First-principles data

## bare W(110) vs. a-SiO₂ (4.1 OH/nm²), initial uptake of bis(cyclopentadienyl)dimethylhafnium after the inhibitor 3-hexyne (100 Pa; a layer with a one-molecule gap in each cell wherever it stays), 10 Pa precursor partial pressure
transition-state theory on rev-vdW-DF2//r2SCAN+rVV10 (no better than guessing on published processes) results
remark: this method missed its lab check on sticking probabilities; first steps on ideal surfaces, not a film's selectivity; one patch of a glass that a learned potential made; the slab has a lower form; this approach missed its lab check on selectivity; uptake on W(110) is rough
log10[uptake rate on W(110) / uptake rate on SiO₂] at 150 °C: -31.4
log10[uptake rate on W(110) / uptake rate on SiO₂] at 250 °C: -27.3